[DFT-r2SCAN] YScCTe (11-20) surface (No. 186), slab thickness = 5.5 Å: mean nearest-neighbour distance = 2.413 Å, film thickness measured between the outermost atomic centers = 5.039 Å, minimum atomic pair distance r_min = 2.143 Å
[DFT-r2SCAN] ScPdAu4 (0 1 0) surface (No. 12), slab thickness = 17.3 Å: mean nearest-neighbour distance = 2.823 Å, film thickness measured between the outermost atomic centers = 15.91 Å, minimum atomic pair distance r_min = 2.822 Å
[HSE06+D3] InSiTe3 (No. 162), ultrathin sheet, 1-layer: mean nearest-neighbour distance = 2.562 Å, thickness d from the bottommost to the topmost atom = 3.774 Å, lattice parameter along the a axis = 7.053 Å
[DFT-HSE06] NaBaAgSnSe4 (1 0 0) surface (No. 82), slab thickness = 11.1 Å: mean nearest-neighbour distance = 2.682 Å, film thickness measured between the outermost atomic centers = 10.64 Å, minimum atomic pair distance r_min = 2.487 Å